Computed values

| Formula | Space group | Theory | Result |
|---|---|---|---|
| AcInTe₂ | R3̄m | r2SCAN+rVV10 | formation energy -1.22 eV per atom |
| ordered CrSI₀.₅Cl₀.₅ | Pmm2 | r2SCAN+rVV10 | hole mass (along b) 0.70 m_e; hole mass (along a) 1.1 m_e; hole mass (along c) 5.1 m_e |
| K₃ClF₂ | Immm | r2SCAN+rVV10 | electron mass (along b) 0.49 m_e; electron mass (along a) 0.53 m_e; electron mass (along c) 0.60 m_e |
| V₃OF₅ | C2/m | hybrid DFT (HSE06) | calculated band gap 0.47 eV |
| Ba₂PdAl₃ | P6₃/mmc | DFT (r2SCAN) | states at the Fermi level per eV per atom of its element (Ba 5d) 0.57; states at the Fermi level per eV per atom of its element (Pd 4d) 0.19; states at the Fermi level per eV per atom of its element (Al 3p) 0.55 |
| ErU₂O₂S₃ | I4/mmm | DFT (r2SCAN) | mean Bader charge (Er) 1.96 e; mean Bader charge (U) 2.30 e; mean Bader charge (O) -1.30 e; mean Bader charge (S) -1.32 e |
| Rb₂AuI₈ | C2/m | r2SCAN+rVV10 | volume 44.1 Å³ per atom |
| C₁₂H₈Cl₂N₄Ni | P2₁/c | r2SCAN+rVV10 | gap slope with pressure 49.8 meV/GPa; calculated gap slope with log volume -0.53 eV; calculated least direct gap slope with log volume -0.64 eV; log moment slope with log volume 0.03; hydrostatic bulk modulus 10.7 GPa |
| (NH₄)₂Cu(PO₃F)₂·2H₂O | C2/m | r2SCAN+rVV10 | energy above hull 12 meV/atom; cohesive energy 4.07 eV/atom; density 2.39 g/cm³ |
| tetragonal SrRuO₃ | I4/mcm | DFT (r2SCAN) | electrons per atom (filled shells, Ru 4d) 5.9; band centre from the Fermi level (filled shells, Ru 4d) -4.20 eV; electrons per atom (filled shells, O 2p) 5.0; band centre from the Fermi level (filled shells, O 2p) -4.49 eV |
| TaRuPd₂ | P4/mmm | DFT (r2SCAN) | mean Bader charge (Ta) 1.52 e; mean Bader charge (Ru) -0.43 e; mean Bader charge (Pd) -0.54 e |
| ordered CsI₀.₃₇₅Br₀.₆₂₅ | R3̄m | r2SCAN+rVV10 | hole mass (in the ab plane) 5.3 m_e; hole mass (along c) 15 m_e |